Computed values

YAB (yttrium aluminium borate) by vdW-DF-cx -> elastic constant C66 96.1 GPa